Calculated properties

Crystal & Space group & Case & Functional & Remark & Result \\
\hline
monoclinic HgGa2Se2 & C2/m & - & GGA-PBEsol & - & lattice parameter a 6.467 Å; b-axis length 3.736 Å; cell parameter along the c axis 11.09 Å; density 6.291 g/cm³; nearest-neighbor distance averaged over all atoms 2.700 Å; mean nearest-neighbour (NN) distance of gallium for a coordination number of 4 2.450 Å \\
Ag3SbTe4 & Pmn21 & Sn substituting for Sb, 1 in 4 & GGA-PBEsol & - & DOS near EF (about ±0.4 eV) 0.362 states/eV per atom \\
ScCoCuIn & F-43m & neutral Co-on-Sc antisite, 32-atom cell & r²SCAN & - & average outward relaxation of the first-neighbor shell around the defect -0.159 Å; displacement d_max of the most displaced host atom 0.173 Å \\
BaGeOsO6 & P312 & (11-20) surface, 10.3 Å film & r2SCAN+rVV10 & doubtful: it includes the strain energy of another functional's geometry & specific surface energy 0.6 J m⁻² \\
rhombohedral Ba2LaRuO6 & R-3 & F_O center, 1 in 18 & SevenNet-0+D3(BJ) (machine-learned potential) & not the ground state & substitution energy E_sub -1.3 eV \\
Mg3N2 & Ia-3 & Pd substituting for Mg, 1 in 24 & HSE06 & - & lattice parameter a 9.931 Å; relative change in volume per atom 0.344 % \\
HfSnSSe3 & - & neutral V_Se center (site 2 of 3) in a sheet, 24-atom cell & HISS & doubtful & E_vac − E_VBM 6.5 eV \\
trigonal Ga6Al2N7P & P3m1 & neutral V_Ga center (site 4 of 6), 48-atom cell & r2SCAN-L & - & DOS near EF (about ±0.4 eV) 0.146 states/eV per atom \\
Mg2Mo3O8 & P63mc & Si substituting for Mg (4-fold site), 1 in 4 & GGA-PBEsol & doubtful: this method may have relaxed the cell to another structure than the given one & substitution energy E_sub 1.0 eV \\
kotulskite (palladium monotelluride) & - & Cl_Te center, 1 in 16 & SCAN+rVV10 & - & DOS near EF (about ±0.4 eV) 0.509 states/eV per atom \\
WSTe & - & neutral V_S center in a sheet, 36-atom cell & vdW-DF-cx & - & conduction band minimum below the vacuum level 4.0 eV \\
tetragonal Fe7Co(100) slab & I4/mmm & 7.9 Å film & GGA-PBEsol & - & DOS near EF (about ±0.2 eV) 1.010 states/eV per atom; spin polarization ratio near the Fermi energy -1.39 %; maximum site-projected spin moment 2.674 Bohr magnetons \\
Cs2LiMnH6 & P-3m1 & O substituting for H, 5.56% O & HSE06 & - & theoretical HOMO-LUMO gap 2.060 eV; M_tot per cell 7 Bohr magnetons; maximum site-projected spin moment 2.312 Bohr magnetons \\
orthorhombic TiNi2Cu & Pmmn & Zr_Ti center, 1 in 8 & HSE06 & - & substitution energy E_sub 0.0 eV \\
monoclinic Ba2Cu2BiS5(010) slab & C2/m & 6.0 Å film & GGA-PBEsol & - & specific surface energy 0.7 J m⁻² \\
tetragonal Ru5GeSi4(110) slab & P4/mmm & 6.2 Å film & PET-OMAD-S (machine-learned potential) & - & specific surface energy 1.7 J m⁻² \\
tetragonal Y2Sb & I4/mmm & - & GGA-PBEsol & - & bulk modulus 68 GPa \\
triclinic YSc6Se7S & P1 & close pair & r²SCAN & - & minimum distance between the two sulfur atoms 3.810 Å \\
monoclinic Ag3Cd2BiO6 & C2/m & - & WC & - & DOS near EF (about ±0.4 eV) 0.293 states/eV per atom \\
4Hb-tantalum disulphide & - & Au_Ta center (site 1 of 2), 1 in 12 & vdW-DF-C09 & doubtful: it includes the strain energy of another functional's geometry & substitution energy E_sub 4.9 eV \\
HfZrCSb & P63mc & neutral C interstitial, 32-atom cell & GGA-PBEsol & - & DOS near EF (about ±0.4 eV) 0.422 states/eV per atom \\
monoclinic Ru2NiAgAl6 & C2 & - & HSE06 & - & DOS near EF (about ±0.4 eV) 0.129 states/eV per atom \\
Pd4Cu3Ga2 & P-3m1 & (10-10) surface, 14.5 Å film & r²SCAN & - & WF 4.6 eV \\
Zr2FeIn & - & (110) slab, about 9 Å thick (on the ordered crystal's own axes), with Al for the outermost In & r²SCAN & - & DOS near EF (about ±0.2 eV) 0.641 states/eV per atom \\
hexagonal ScPt2Zn & P63/mmc & - & GGA-PBEsol & - & DOS near EF (about ±0.2 eV) 0.412 states/eV per atom; polycrystalline shear modulus in the Voigt-Reuss-Hill approximation 47.58 GPa; VRH Young's modulus 130.0 GPa; elastic constant C11 234.9 GPa; elastic constant C12 130.4 GPa; elastic constant C13 120.7 GPa \\
trigonal Zr3S2Se4 & P3m1 & Sb_Se center (site 4 of 4), 1 in 16 & PET-OMat-S (machine-learned potential) & doubtful: it includes the strain energy of another functional's geometry & substitution energy E_sub 2.3 eV \\
YAu & - & (100) slab, about 11 Å thick, with Co for the outermost Au & LDA & - & WF 2.6 eV \\
monoclinic CdZn5O6 & Pm & Al_Zn center (site 4 of 5), 1 in 10 & LDA & - & theoretical widest gap in the density of states around EF 0.343 eV; theoretical HOMO-LUMO gap 0.000 eV \\
rhombohedral Mg3Zn8Al & R3m & Ga_Al center, 1 in 4 & r²SCAN & - & substitution energy E_sub 0.0 eV \\
monoclinic Ge3BiGaTe6 & Cm & neutral V_Te center (site 2 of 6), 33-atom cell, from the pure elements & r2SCAN+rVV10 & - & energy of formation 1.2 eV \\
tetragonal TiVMo6 & P4/mmm & - & r2SCAN+SOC & - & DOS near EF (about ±0.4 eV) 0.620 states/eV per atom \\
ilmenite-type ZnGeO3 & R-3 & As substituting for Ge, 1 in 8 & GGA-PBEsol & - & substitution energy E_sub 2.8 eV \\